First-principles data

1. bare (0001)-oriented ruthenium surface, C atom (bonded to H and 2 C, and to Ru of the surface; C-C 1.44 to 1.45 Å, C-surface Ru 2.42 Å) of intact adsorbed Mo(C6H6)2, surface concentration Γ = 0.99 nm⁻²: PBEsol ΔSCF on r2SCAN+rVV10 geometries (remark: not checked against measurements; partly dissociated, with a bond stretched by over 18%; at best metastable, as a reacted form is lower) core-level C 1s binding-energy shift (relative to C bonded to H, 2 C and Mo in gaseous Mo(C6H6)2, after adding the adsorbate-free surface's work function) -0.29 eV
2. buckled-dimer Si$_{0.5}$Ge$_{0.5}$(100)p(2×2) surface without adsorbates, I atom (bonded to Si) of intact adsorbed SiH2I2, surface concentration Γ = 0.82 nm⁻²: PBEsol ΔSCF on r2SCAN+rVV10 geometries (remark: its lab check passed, but had no case like this; one random arrangement of the alloy; at best metastable, as a reacted form is lower; less sure, as electrons probably drifted into a level that the hole pulls down) I 3d5/2 binding energy (referenced to the vacuum level of the adsorbate-free surface, calibrated to one measured line) 625.56 eV
3. IrSi (Pnma), Si migration by the vacancy mechanism, self-diffusion, axes b < a < c: DFT-r2SCAN relaxation volume in the lowest-energy state -4.6 Å3, relaxation volume at the saddle point -3.1 Å3
4. nitrogen substituting for oxygen together with added hydrogen near the amorphous SiO$_{2}$/amorphous InGaZnO$_{4}$ interface, 1.1 Å from interface 2 on the amorphous InGaZnO$_{4}$ side: HISS (remark: one site in one model; a metastable level in HSE06; the passivant doesn't stay bonded at the defect; includes a wider rearrangement of the stack; an unsure charge correction; its depth differs with its charge; the same calculation in HSE06 missed its lab check) (+6/+5) charge transition level above the a-InGaZnO$_{4}$ VBM 1.82 eV
5. 4H-SiC (P63mc) doped with 7.6×10²⁰ cm⁻³ Be (1.56% of the C sublattice), neutral impurity under periodic boundary conditions, cubic-like (k) site surrounded by 4 Si, site-symmetry group 3m, cell held at the undoped r2SCAN lattice, without spin-orbit coupling: HSE06 on r2SCAN geometries (remark: not checked against measurements; another form is close in energy, and other methods may prefer it) ΔE$_{CBM}$ (doped minus undoped, host cores aligned) 0.065 eV, spectral weight retained by the conduction band edge 97 %, atom-projected weight of Be at the conduction band edge E$_{C}$ 0.7 %, minority-spin CBM minus majority-spin CBM 0.026 eV
6. gas-phase reaction Mo(cyclo[CH2CHCHCHCHCHCH])(CO)2 + Si(OH)(OSiH3)3 → MoH(OSi(OSiH3)3)(cyclo[CH2CHCHCHCHCHCH])(CO)2, second reactant: a molecular model of a lone silanol; surface modeled: silica: ωB97M-V//ωB97X-D3(BJ) (remark: not checked against measurements) ΔH‡(298 K) relative to separated reactants on the singlet surface -8.9 kJ mol⁻¹
7. the reaction SiH3N(CH3)2* → N(CH3)2* + SiH3* on Si-terminated TaSi2(10-12) precovered with 7.9 Cl per nm², 1.53 nm² cell: r2SCAN+rVV10//rev-vdW-DF2 (remark: the same calculation in rev-vdW-DF2 missed its lab check on clean surfaces' barriers; the layer has a lower arrangement that the search missed; the surface itself rearranges; the layer rearranges into a higher form than its reference, and a lower one may exist; may include a further rebuilding of the surface; any barrier to entering the layer is left out) E$_{TS}$ relative to the gas-phase reactant 0.11 eV
8. Al$_{3}$Ni$_{2}$ (P$\bar{3}$m1, #164), I diffusing interstitially, resting configuration: I substituting for Al, displaced Al atom pushed off its site, minimum-diffusivity direction within the (001) plane: RPBE + harmonic transition-state theory on rescaled r2SCAN geometries and vibrations (remark: not checked against measurements; the lowest interstitial has a host atom off its site, which may take a high barrier to reach; in the undisturbed crystal it would dissolve less, bind to vacancies much more strongly and perhaps move faster; one saddle of the network is mostly a move of host atoms, with an assumed prefactor; most of the impurity would be trapped at vacancies, so a measured diffusivity would be lower; reaching this path from the most stable site may cost more) log₁₀[D(100 °C)/(m² s⁻¹)] -22.9, log₁₀[D(400 °C)/(m² s⁻¹)] -16.0, log₁₀[D(800 °C)/(m² s⁻¹)] -12.8, Arrhenius activation energy E$_{a}$ of diffusion at 400 °C 1.14 eV, log10 of the diffusion pre-exponential factor D$_{0}$ (m²/s) at 400 °C -7.4
9. gas-phase dissociative electron attachment e⁻ + V(SMe)4 → V(SMe)3⁻ (rearranged) + SMe: ωB97M-V//ωB97X-D3(BJ) (remark: not checked against measurements; far from the other functionals) minimum energy thermochemically required for the reaction at 0 K 0.32 eV
10. Mo(110) with no preadsorbed species, band of the Mo-C stretch of C bonded to three Mo and O (one mode per cell) at the reacting site after the step W(CO)6 → W(CO)5* + CO*, cell area 1.1 nm²: rev-vdW-DF2 (remark: such values missed their lab check in r2SCAN+rVV10; the product may have lower forms) wave number (harmonic) 392 cm-1
11. interstitial H near the polar-face SiO$_{2}$/4H-SiC interfaces, model 3, SiO$_{2}$/4H-SiC(000$\bar{1}$) C-face interface 2, 2.0 Å into the amorphous SiO$_{2}$, neighbours 1 C at q = +1 and 1 C at q = -1: TASK (remark: one site in one model; shallow levels aren't counted; includes a wider rearrangement of the stack; its depth differs with its charge) trap charge state in equilibrium with E$_{F}$ at E$_{v}$ of 4H-SiC 1 e, stable charge q for a Fermi energy at the 4H-SiC conduction-band edge -1 e
12. amorphous mixed oxide of indium, gallium and zinc in the atomic proportions 2:1:3, O atom (bonded to 3 In and 1 Zn; 3.86 Å from the defect) at an O vacancy (charge 0; the missing O was bonded to 2 In and 2 Zn; nearest metals In at 1.3 Å, Zn at 2.1 Å, In at 2.4 Å, Zn at 3.1 Å and Zn at 3.1 Å): DFT-r2SCAN (remark: such values missed their lab check; a learned potential made the glass) ¹⁷O QCC (C_Q) 3.49 MHz, electric field gradient asymmetry parameter 0.69
13. ZrS2 (P-3m1), (10-10) surface, 1T polytype, 15.9 Å slab, relaxed in the 1×1 cell, cut between atomic planes 1.06 Å apart, with S outermost on both sides, for the outermost S atom: r2SCAN+rVV10 outward displacement from the ideal bulk position 0.17 Å, in-plane shift Δr$_{∥}$ from the bulk lattice site 0.15 Å, Bader charge -1.03 e, minimum S-Zr distance 2.446 Å
14. HfO2/SiO2 on Si(110), O atom (bonded to 2 Hf at 1.89 to 2.06 Å with an angle of 132°; 3.4 Å from the defect's centre; 3.2 Å into the amorphous HfO2 from the SiO2/HfO2 interface nearest the channel's lower face) at interstitial H (charge -1; 3.7 Å into the amorphous HfO2 from the SiO2/HfO2 interface nearest the channel's lower face) in a stack: r2SCAN ΔSCF on HSE06 geometries (remark: atoms' shifts narrowly missed their lab check; one small model of the interface; includes a wider rearrangement of the stack) O 1s core-level shift (CLS) referenced to the same atom in the defect-free cell -0.07 eV
15. Ti(OH)$_{3}$-NHTi(OH)$_{3}$ + H$_{2}$SO$_{4}$ reaction in water (Ti–N cleavage, cluster model of an oxidized Ti nitride surface), route starting with metal binding of the new group, in 1 M pre-associated etchant with 3 extra explicit solvent waters: ωB97M-V/C-PCM//B3LYP-D4 (remark: this method missed its lab check; the change with temperature is unreliable; the metal has fewer neighbors than in many solids, so may react far more easily than its film; the metal may hold too few waters; ωB97M-V's barriers on metals are below measured ones; forms with a further bridge, which can be much lower, were left out) lg(k/s⁻¹) per bond from Eyring theory at 80 °C and c(preassociated etchant) = 1 mol/L 8.7, lg(k/s⁻¹) per bond from Eyring theory at 160 °C and c(preassociated etchant) = 1 mol/L 9.7
16. AlNi (Pm$\bar{3}$m, #221), randomly distributed substitutional Mg on Al sites, 12% of Al sites, equivalent to 6.1 per 100 total lattice sites: DFT-PBEsol g(E$_{F}$), electronic density of states per atom at the Fermi level 0.44 states/(eV atom)
17. CdTe, Ru dopant on a Cd site, total spin moment of 1 μB in the +1 charge state and 2 μB in the 0 charge state, with a metastable structure in the 0 charge state: DD-r2SCAN (remark: a lower electronic state was found; such values missed their lab check) relaxation energy in charge state +1, from the equilibrium geometry of charge state 0 0.29 eV, Huang–Rhys S of the final charge state +1 after a vertical transition at the geometry of charge state 0 44, energy of the effective phonon mode at charge +1, 1D configuration coordinate for the +1/0 transition 6 meV, relaxation energy in charge state 0, from the equilibrium geometry of charge state +1 0.29 eV, Huang–Rhys S of the final charge state 0 after a vertical transition at the geometry of charge state +1 40, energy of the effective phonon mode at charge 0, 1D configuration coordinate for the +1/0 transition 6 meV
18. monoclinic HfO$_{2}$ (P2$_{1}$/c, #14), C dopant on an O site complexed with a Ca dopant on a Hf site, charge -1, spin 1/2, on the O site with 3 Hf at a mean 2.08 Å, about C1 symmetry, nucleus: O with 3 Hf at 2.04 to 2.14 Å, 2.72 Å from the atom with the most spin: DD-PBE0 on HSE06 geometries (remark: the sign means little, as η is near 1) C$_{Q}$(¹⁷O) -0.71 MHz
19. F_O defect in a-In-Ga-Zn-O with a cation ratio of In:Ga:Zn = 3:1:2, oxygen site, original nearest neighbors: Ga 1.95 Å, In 2.08 Å, In 2.19 Å, In 2.27 Å: DFT-r2SCAN (remark: a learned potential made the glass; not checked against measurements; one site in one model) Fermi level, counted upwards from the conduction band minimum, at which the ion takes two electrons and parts into a neutral O vacancy and a distant ion (charge +1) 0.23 eV
20. reaction Cu(P(CH3)3)(acac)* → Cu(CH3C(O)CHC(CH2)O)(P(CH3)3)* + H* on Al-terminated θ-CuAl2(001) precovered with 5.5 C2H5 per nm², 1.83 nm² cell, acac: acetylacetonate: harmonic transition-state theory on RPBE//rev-vdW-DF2 (remark: the surface itself rearranges; the layer rearranges into a higher form than its reference, and a lower one may exist; may be too fast, as any rise to the separated fragments isn't counted) log10 γ (reaction probability per gas-phase collision with the surface, no blocking by the layer, 300 °C) -49.8
21. 4H-CSi, Be dopant on a Si site complexed with a S dopant on a C site, 4H polytype, charge +1, spin 1/2, on the hexagonal site of Si and the quasi-cubic site of C, about C1 symmetry, nucleus: Be with 2 C at 1.77 Å and 1 S at 2.09 Å, part of the defect, 2.08 Å from the atom with the most spin: DD-PBE0 on HSE06 geometries A$_{iso}$(⁹Be) 2.37 MHz, ⁹Be anisotropic hyperfine parameter b (A∥ = a + 2b) -1.74 MHz, ⁹Be quadrupole coupling constant -1.61 MHz, Voronoi spin population of the atom 0.059 electrons
22. the product complex of the gas-phase ligand exchange TiH3F + SiH4 → TiH4 + SiH3F, singlet: PBE0-D3(BJ)//ωB97X-D3(BJ) (remark: not checked against measurements) enthalpy minus the summed enthalpies of the isolated reactants, all at 298 K 42.7 kJ mol⁻¹
23. a-GaZnO (Ga:Zn = 1:1), O atom (bonded to 1 Ga and 2 Zn; to 1 Ga and 3 Zn without the defect; 2.98 Å from the defect) at an O vacancy (charge +2; the missing O was bonded to 1 Ga and 2 Zn; nearest metals Ga at 2.3 Å, Zn at 2.4 Å, Zn at 2.9 Å, Ga at 2.9 Å and Ga at 3.1 Å): DFT-r2SCAN (remark: such values missed their lab check; a learned potential made the glass; the sign means little, as η is near 1) ¹⁷O QCC (C_Q) 3.65 MHz, electric field gradient asymmetry parameter 0.93
24. Si dangling bond (back-bonded to two Ge and one O) near the HfO$_{2}$/SiO$_{2}$/Si$_{0.75}$Ge$_{0.25}$(001) interface with Si$_{0.75}$Ge$_{0.25}$ strained to Si, 0.4 Å into the Si0.75Ge0.25 from interface 4, the lower (001) face of Si0.75Ge0.25 against SiO2, total charge 0, reaction: Si• + HF → Si-F + H: r2SCAN + transition-state theory with a kT/h prefactor (remark: one path at one site in one model; the released atom ends up bonded, not free; an end point may not be fully relaxed; more than one step, with one saddle converged; not checked against measurements) log10 k$_{r}$ (s⁻¹, ZPE-corrected, T = 125 °C) -19.5, log10 k$_{r}$ (s⁻¹, ZPE-corrected, T = 400 °C) -6.1